Calculated properties

With DFT-r2SCAN, we obtain for trigonal Ba3Ta2CrO9 [#164] (+2% strain applied along the [0001] axis) an a-axis length of 5.697 Å, a c-axis length of 7.162 Å, a ρ_calc of 8.001 g/cm3, a mean NN distance of 2.178 Å, a shortest center-to-vertex distance in the Cr coordination polyhedron of 2.047 Å and a maximum first-shell Cr–neighbour separation r_max of 2.047 Å.
Calculations on rhombohedral CdTl4P4Se [#160] with PET-MAD-S 1.6 (machine-learned potential) yield an atomic volume of 28 Å³/atom.
Calculations on trigonal Nb3Co8Pt [#156] (P = 12 GPa) with MGGAC yield a net spin moment of 1.1 μ_B/atom.
Calculations on tetragonal Zn4NiAgGa2 [#123] with DFT-PBEsol (remark: doubtful: the cell is unstable against strain in DFT) yield a single-crystal elastic constant C11 of 116.5 GPa, a single-crystal elastic constant C12 of 82.57 GPa, a single-crystal elastic constant C13 of 71.72 GPa, a single-crystal elastic constant C33 of 234.7 GPa and a single-crystal elastic constant C44 of 44.39 GPa.
Calculations on monoclinic Li2MgZrSeS3 [#6] with DFT-r2SCAN yield a Debye temperature from elastic constants of 400.9 K.
With BEEF-vdW, we obtain for tetragonal Fe5Co2Pt2Ni [#99] ((100)-plane biaxial strain: +2.4%) a net spin moment of 1.9 μ_B/atom.
Calculations on monoclinic NaNCO [#6] with rev-vdW-DF2 yield an average Na-site bond length (2 nearest neighbors) of 2.397 Å.
With PET-MAD-S 1.6 (machine-learned potential), we obtain for orthorhombic In5As3S3 [#25] (under biaxial strain of +3.6% in the (010) plane, other dimensions fixed) an E_strained − E_unstrained of 19.03 meV/atom and a mean biaxial stress (tension positive) of 2.802 GPa.